{"formula": "Mn3TaZr2", "sg": "P4/mmm", "case": "on the lattice of Ti2TaMn3", "xc": "DFT (PBEsol)", "density of states within about 0.2 eV of the Fermi level [states/eV per atom]": 0.867}
{"formula": "Zr2LaMg3", "sg": "P4/mmm", "xc": "mBEEF", "remark": "doubtful", "density of states within about 0.2 eV of the Fermi level [states/eV per atom]": 1.035}
{"formula": "Fe2V3", "sg": "P4/mmm", "xc": "EV93", "density of states within about 0.2 eV of the Fermi level [states/eV per atom]": 1.112, "spin polarisation near the Fermi level [%]": 44.06, "largest spin moment on one atom [μB]": 1.202}
{"formula": "PdIr2CoGe4", "sg": "Pm", "xc": "r2SCAN meta-GGA", "density of states within about 0.2 eV of the Fermi level [states/eV per atom]": 0.332}